[r²SCAN+rVV10] ScTlTe2 (space group R-3m, #166): ΔH_f = -1.1 eV/atom
[GGA-PBE] Ga3AgSiSe2 (space group R3m, #160): ΔH_f = -0.2 eV/atom
[r²SCAN+rVV10] LuNaFr2Cl6 (space group Fm-3m, #225): theoretical bandgap = 6.0 eV
[GGA-PBE] Mg7Dy (space group Cmcm, #63): mass density = 2.87 g/cm³, energy relative to competing phases = -1 meV atom⁻¹, density of states at the Fermi level = 0.56 per eV per atom
[r²SCAN] InOsLa3 (space group Pm-3m, #221): magnetization M = 0.0 μB/atom
[r²SCAN+rVV10] OsKI6 (space group R-3, #148): volume = 37 Å³/atom
[AFQMC on cohesion (against r²SCAN)] AlGaNa2C2 (space group P-4m2, #115): auxiliary-field quantum Monte Carlo correction to the cohesive energy = 0.00 eV/atom
[r²SCAN] FeSrNaF6 (space group P212121, #19): ΔH_f = -3.3 eV/atom
[r²SCAN+U] FeO (iron(II) oxide) (space group I4/mmm, #139): mass density = 5.75 g/cm³, energy relative to competing phases = 28 meV atom⁻¹ [experiment: FeO (cubic, Fm-3m): density 6 g/cm³ (298 K)]
[diffusion Monte Carlo on cohesion (with LDA's fixed nodes, against r²SCAN+rVV10)] antiperovskite Mg3AsN (space group Pm-3m, #221): DMC correction to the cohesive energy = -0.28 eV/atom
[PBEsol, Reuss's bound at 300 K] SnCs3F5 (space group Pm, #6): Reuss lower bound on the bulk modulus at T = 300 K from GGA-PBEsol = 13.3 GPa
[r²SCAN+rVV10] AgSbP2Se6 (space group P-31c, #163): volume = 25 Å³/atom